Calculated properties

hydroxylated (-111) surface of monoclinic ZrO2 with 4.5 bridging OH groups per nm², S atom (bonded to 3 O and C) of intact adsorbed MeSO3H, adsorbed at a surface density of 0.75 × 10¹⁴ per cm² / HSE06 ΔSCF on r²SCAN+rVV10 geometries (remark: not checked against measurements; at best metastable, as a reacted form is lower; a bond of the surface opens) / chemical shift ΔEb of the S 2p3/2 core level relative to S with 3 O and one C as bonded neighbours in an isolated CH3SO3H molecule: -1.29 eV
clean GaAs(110), C atom (bonded to H, 2 C and Co; one of 5 alike) of intact adsorbed CoCp(CO)2, adsorbed at a surface density of 0.74 × 10¹⁴ per cm² / PBEsol ΔSCF on r²SCAN+rVV10 geometries (remark: its lab check passed, but had no case like this; less sure, as electrons probably drifted into a level that the hole pulls down) / C 1s binding energy (referenced to the vacuum level of the adsorbate-free surface, calibrated to one measured line): 290.64 eV
amorphous indium-gallium oxide (3:1 In:Ga), O atom (bonded to 2 In and 1 Ga at 1.82 to 2.30 Å), sample 8, generated by quenching, no defect introduced / r²SCAN (remark: such values missed their lab check; a learned potential made the glass) / C_Q(¹⁷O): 4.72 MHz / asymmetry parameter of the nuclear quadrupole interaction: 0.44
reaction W(C6H6)* + O* → W(cyclo[CCHCHCHCHCH])* + OH* on W(110) / rev-vdW-DF2 (remark: this method puts whole depositions too far uphill; an adsorbate's ring lies on the surface, and has nearly left its metal) / reaction energy at infinite separation of the adsorbed species: 0.74 eV
zinc-blende InSb in F-43m, interstitial Li, with the pure elements as reservoirs / rev-vdW-DF2 with HSE06 band edges (remark: an unsure finite-size correction; a lower state may be missing; not checked against measurements) / formation energy ΔEf with the Fermi level at the center of the bandgap: -0.87 eV / preferred defect charge q with the electron chemical potential at mid-gap: 1 e
TiSi2 (titanium disilicide) in P6_222, (01-12) face, C40 structure, 15.3 Å slab, relaxed in the 1×1 cell, cut between atomic planes 0.44 Å apart, with 1 Si per cell outermost on one side and 2 Si per cell on the other / r²SCAN (remark: r2SCAN probably overstates the clean faces' magnetism) / workfunction (on the side cut with 1 Si per cell outermost): 4.28 eV / workfunction (on the side cut with 2 Si per cell outermost): 4.58 eV
single Co adatom on single-layer WSe2 with its in-plane lattice constant expanded by 3% in both directions / HSE06+D3(BJ)//r²SCAN+rVV10 (remark: the same calculation in r2SCAN+rVV10 missed its lab check on metal adatoms; the adatom is metastable, as it's lower once it enters or rearranges the surface) / Ead, free-atom reference (negative for exothermic adsorption): -1.035 eV
interstitial oxygen in low-density amorphous InGaZnO4 (5.24 g/cm³), site average / HSE06 (relaxed in HSE06) + transition-state theory with r²SCAN prefactors (remark: a learned potential made the glass; not checked against measurements; it may sooner change its charge at most sites; a lower hop is often missed) / decimal logarithm of the lowest-barrier hop rate per second for the O–O dimer bond shifting to another pair of O, charge 0, at 100 °C: -6.3 / decimal logarithm of the lowest-barrier hop rate per second for the O–O dimer bond shifting to another pair of O, charge 0, at 250 °C: -0.8 / decimal logarithm of the lowest-barrier hop rate per second for the O–O dimer bond shifting to another pair of O, charge 0, at 400 °C: 2.3
reaction SiH4* → SiH3* + H* on Si-terminated IrSi(011) (axes b < a < c) precovered with 2.5 CH2CHCH2 per nm², periodic surface cell of 1.57 square nanometres / r²SCAN+rVV10//rev-vdW-DF2 (remark: the same calculation in rev-vdW-DF2 missed its lab check on clean surfaces' barriers; any barrier to entering the layer is left out; the top lies below the separated reactants or products) / transition-state level on the energy profile, with the gas-phase reactant as zero: -0.25 eV
hydroxylated β-Ga2O3(010) surface with 5.8 terminal and 5.8 bridging OH groups per nm², C atom (in C11H25HfN3; bonded to 3 H and N; C-N 1.45 Å; one of 5 alike) of reacted HfCp(NMe2)3 (turned into C11H25HfN3 (with H2 from the slab, on O)), adsorbed at a surface density of 0.73 × 10¹⁴ per cm² / PBEsol ΔSCF on r²SCAN+rVV10 geometries (remark: not checked against measurements; other products may be lower) / carbon 1s binding energy relative to that of C bonded to 3 H and one N in cyclopentadienyl tris(dimethylamino)hafnium vapour: 0.15 eV
the reaction SiH3Cl* → SiH3* + Cl* on Ni/Si-terminated NiSi(111) precovered with 1.3 iPr-amd per nm², 1.54 nm² cell, iPr-amd: N,N'-diisopropylacetamidinate / harmonic transition-state theory on rev-vdW-DF2 (remark: this method missed its lab check on clean surfaces' barriers; only an estimate, as no saddle converged) / log10 of the backward rate constant in site⁻¹ s⁻¹ at 300 °C and unit coverages: 1.0 / log10(reaction probability per collision from the gas) at 300 °C, site blocking by the layer ignored: -1.4
CdTe (F-43m) with Cu on 3.12% of the Cd sites (4.5×10²⁰ cm⁻³), periodic array of neutral dopants, at the undoped r2SCAN+rVV10 lattice / r²SCAN (remark: the same calculation in HSE06 missed its lab check) / SOC-induced change in optical effective mass (undoped host, rigid bands, same hole concentration): 8 %
gas-phase dissociation ZrH(iPr)3 → Zr(iPr)3 + H / r²SCAN-D4//ωB97X-D3(BJ) (remark: not checked against measurements) / bond dissociation energy (BDE) at 0 K: 3.17 eV
clean MgO(100), C atom (in a molecule with no bond to the surface; bonded to 3 H and Si; one of 6 alike) of intact adsorbed SiMe3(NHSiMe3), adsorbed at a surface density of 0.71 × 10¹⁴ per cm² / PBEsol ΔSCF on r²SCAN+rVV10 geometries (remark: its lab check passed, but had no case like this) / C 1s binding energy (referenced to the vacuum level of the adsorbate-free surface, calibrated to one measured line): 288.81 eV
O-vacancy defect near the interface of an amorphous La2O3 film on amorphous HfO2, 2.3 Å from interface 1 in a-La2O3, coordinated by 4 La / HISS (remark: one site in one model; the glass itself may hold the carrier; the same calculation in HSE06 missed its lab check) / 0/-1 trap level above the valence band edge of amorphous La2O3: 4.58 eV
atomic H adsorbed on Al-terminated θ-CuAl2(001) precovered with 2.2 hfac per nm², 1.83 nm² cell, hfac: hexafluoroacetylacetonate / rev-vdW-DF2 (remark: this method missed its lab check on clean surfaces; the layer rearranges into a lower form than its reference; the search may have missed a lower arrangement of the layer) / formation energy relative to H2(g): -0.17 eV